Computed values

Calculations on an O atom (bonded to 3 Ga at 1.87 to 2.00 Å) in Ga2O3 in the amorphous phase (melt-quench model no. 1, without defects) with DFT-r2SCAN (remark: such values missed their lab check; a learned potential made the glass) yield a quadrupole coupling C_Q of ¹⁷O of 4.48 MHz and a field-gradient asymmetry η of 0.73.
Calculations on the (734) surface of Mo (Im-3m) (unreconstructed, vicinal to (211)) with LDA on rescaled PBEsol geometries (remark: not checked against measurements) yield a work function of 4.43 eV. When Mo (Im-3m) is measured, the work function is 4.6 eV (approximate value).
With transition-state theory on optB88-vdW//r2SCAN+rVV10, we obtain for the reaction MoCl5 → MoCl5* (between the inhibitors) at a full inhibitor layer of bis(dimethylamino)dimethylsilane (bound by SiMe2(NMe2)2 + H* → SiC4H12N* + C2H7N; 1.8 per nm²) on a-Al2O3 with a surface OH coverage of 7.2 per nm² (1.11 nm² supercell, gas pressure 10 Pa) (remark: not checked against measurements; from a constrained structure, not a true saddle; one patch of a glass that a learned potential made; the slab has a lower form; the top may be a constrained point on the way into the layer; with estimated vibrations) a log10 of the rate constant of the reaction from the adsorbed state in s⁻¹ (400 °C) of 10.2.
Calculations on [GeF6]²⁻ dissolved in water (octahedral, spin multiplicity 1) with B3LYP-D4/C-PCM with no outer waters yield a bond length from Ge to F of 1.834 Å.
Calculations on an ordered monolayer of the alkene C14H25F3 (Si-H* + R-CH=CH2 → Si-CH2CH2R*, R = 12,12,12-trifluorododecyl) on Si(111) surface whose outermost atoms are each bonded to one terminal H with rev-vdW-DF2 (remark: not checked against measurements; a small difference, which magnifies errors) yield a reaction energy per added molecule (on going from 3.13 to 3.91 per nm², negative if favourable) of -2.5 eV.
Calculations on an O atom (bonded to 3 In; 3.22 Å from the defect) at interstitial H (charge +1; as a hydroxyl; nearest metals Ga at 2.3 Å, Ga at 2.3 Å, Zn at 2.7 Å, In at 2.8 Å and Zn at 3.0 Å) in a-In–Ga–Zn–O with cation ratio In:Ga:Zn = 2:1:2 with HSE06 on r2SCAN geometries (remark: such values missed their lab check; a learned potential made the glass; the sign means little, as η is near 1) yield a quadrupole coupling C_Q of ¹⁷O of 4.29 MHz.
With rev-vdW-DF2, we obtain for cyclo[C(C(CH3)2)CHCHC(CH3)(O)CHCH]* + O* → cyclo[C(C(CH2)(CH3))CHCHC(CH3)(O)CHCH]* + OH* on Ru(10-11) (remark: not checked against measurements) a reaction energy (each species adsorbed separately) of 0.07 eV.
With LDA on PBEsol geometries, we obtain for randomly placed C vacancies in TaC (Fm-3m) (12.0 per 100 lattice sites, or 24% of the C sites) a density of states at the Fermi level of 0.35 states/(eV atom).
With scalar-relativistic r2SCAN, we obtain for an isolated pair of neutral Si and Mo atoms (lowest electronic state found, classical scattering by the repulsive part of the potential, Mo striking Si at rest, by laboratory energy) (remark: not checked against measurements) a nuclear stopping cross section (at 442 eV) of 582 eV Å², a nuclear stopping cross section (at 1325 eV) of 1050 eV Å², a nuclear stopping cross section (at 4416 eV) of 1700 eV Å² and a nuclear stopping cross section (at 13249 eV) of 2440 eV Å².
With LAK on r2SCAN geometries, we obtain for an O atom (bonded to 1 Ga and 3 Zn at 1.84 to 2.17 Å) in a-InGaZnO4 (cooling rate 270 K/ps) (melt-quench model no. 7, without defects) (remark: such values missed their lab check; a learned potential made the glass) a quadrupole coupling C_Q of ¹⁷O of -3.36 MHz.
Calculations on the gas-phase reaction CdMe2 + H2O → CdMe(OH) + CH4 with ωB97M(2)//PBE0-D3(BJ) (remark: not checked against measurements) yield a reaction enthalpy at 298 K of -45.4 kJ/mol.
Calculations on BBr3/Cu(111), clean surface (undissociated, 1.14 molecules/nm²) with rev-vdW-DF2 (remark: at best metastable, as a reacted form is lower in r2SCAN+rVV10) yield a shortest bond from adsorbate Br to surface Cu of 2.58 Å.
Calculations on a dangling bond on nitrogen bridging two silicon atoms, with hydrogen introduced, near the interface of a Si2N2O film on (001)-oriented Si (depth in a-Si2N2O = 3.2 Å, relative to interface 2) with DFT-HSE06 (remark: one site in one model) yield a net spin moment (charge state 0) of 0.00 μB.
Calculations on an aluminum interstitial in bixbyite In2O3 (Ia-3, No. 206) (chemical potentials referenced to the elemental phases) with rev-vdW-DF2 with HSE06 band edges (remark: a lower state may be missing; an unsure finite-size correction; not checked against measurements) yield a formation energy with Fermi level in mid gap of -4.31 eV and a most stable charge with Fermi level in mid gap of 3 e.
With PBE0-D3(BJ)//ωB97X-D3(BJ), we obtain for gaseous TiF2(OH)2 (name: difluorodihydroxotitanium) (remark: not checked against measurements) a vertical ionization energy of 12.22 eV, an adiabatic ionization energy of 11.32 eV, a vertical electron affinity of 0.12 eV, an adiabatic electron affinity of 0.87 eV and an anion vertical detachment energy of 1.82 eV.
Calculations on oxygen vacancy in amorphous Ga–Zn–O (Ga:Zn = 5:1) (simulation cell of 174 atoms, sample ID 7) with HSE06 (relaxed in HSE06) (remark: a learned potential made the glass; not checked against measurements; the RPA puts such levels lower in energy) yield a transition level below conduction band (+2/0, between each charge's most stable site) of 0.40 eV.
With r2SCAN+rVV10, we obtain for one Hf atom on free-standing graphene with a divacancy whose 4 rim atoms each carry one H (remark: this method missed its lab check; a lower state that displaces an atom of the sheet isn't counted) a binding energy (at its deepest site, against the free atom, positive if bound) of 3.72 eV, an energy relative to bulk Hf (at its deepest site) of 2.96 eV and an energy relative to an adatom on the pristine sheet (at its deepest site) of -2.09 eV.
Calculations on the reaction CH3* + H* → CH4(g) (recombinative desorption) at an atom of a step's edge and the lower terrace's nearest (C-CH3 and Si-H) on H-precovered 4H-SiC(0001) surface with bilayer steps, bare only where the reaction needs open sites (2.62 nm² slab cell) with HSE06-D3(BJ)//r2SCAN+rVV10 (remark: not checked against measurements; a state with two lone dangling bonds may have a lower, spin-polarized form) yield a reaction energy (to the separated products) of 2.73 eV, a reaction energy (to the adsorbed products, before desorption) of 2.54 eV and a desorption energy of the gaseous product of 0.19 eV.
Calculations on YB2C2 (P4/mbm, No. 127) (crystal structure from r2SCAN) with HSE06 + Boltzmann transport with a constant mean free path (remark: not checked against measurements) yield a transverse orbital magnetoresistance Δρ/ρ (averaged over three axes, with field times mean free path at 100 T nm) of 0.52 %, a transverse orbital magnetoresistance Δρ/ρ (averaged over three axes, with field times mean free path at 1000 T nm) of 18 %, a longitudinal orbital magnetoresistance Δρ/ρ (averaged over three axes, with field times mean free path at 100 T nm) of 0.19 % and a longitudinal orbital magnetoresistance Δρ/ρ (averaged over three axes, with field times mean free path at 1000 T nm) of 7.1 %.
With rev-vdW-DF2, we obtain for the band of the antisymmetric N-H stretch of weakly hydrogen-bonded NH2 bonded to Si (3 modes per cell) at the reacting site before the step N-H* + Si(nPr)Cl3 → N-Si(nPr)Cl2* + HCl on β-Si3N4(0001) covered with NH2 (6.0 nm⁻²) and NH (6.0 nm⁻²) (lateral cell size 1.5 nm²) (remark: not checked against measurements) an infrared intensity (per cell, field normal to the surface) of 11 km/mol.
Calculations on thermal ALD of Al3Ta on Al-terminated Al3Ta(110) from TaI5, then AlCl3, then H2 (doses: 10 Pa for 2 s then 100 Pa for 10 s then 100 Pa for 10 s, with 5 s purges) with a mean-field microkinetic model on r2SCAN+rVV10//rev-vdW-DF2 (worse than guessing on published processes) (remark: this model missed its lab check; growth from the precursor alone may be false; saturation is unsure, as dense layers rebuild the surface; no growth of Al3Ta; that may be false, as this functional puts deposition too far uphill; not yet steady) yield a net Al growth per cycle (100 °C) of -0.0069 atoms/nm² and a net Ta growth per cycle (100 °C) of 0.00 atoms/nm².
With rev-vdW-DF2, we obtain for an ordered monolayer of the amine C12H27N (R-NH2 → RNH2*, R = dodecyl) on bare Co(0001) (4.76 molecules per nm², 1 per cell) (remark: this kind of calculation missed its lab check) a monolayer thickness (from the uncoated surface's top atom to the molecules', not counting H) of 15.1 Å.
With LAK on r2SCAN geometries, we obtain for an O atom (bonded to 1 In, 1 Ga and 2 Zn; 3.77 Å from the defect) at interstitial H (charge +1; as a hydroxyl; nearest metals Zn at 2.4 Å, Zn at 2.6 Å, In at 2.7 Å, In at 2.7 Å and In at 2.8 Å) in a-In–Ga–Zn–O with cation ratio In:Ga:Zn = 2:2:1 (remark: such values missed their lab check; a learned potential made the glass) a quadrupole coupling C_Q of ¹⁷O of 2.37 MHz.
Calculations on the gas-phase dissociative electron attachment e⁻ + RhCl(CO)2 → Rh(CO)2 + Cl⁻ with r2SCAN-D4//ωB97X-D3(BJ) (remark: not checked against measurements) yield a thermochemical threshold energy at 0 K of 0.25 eV.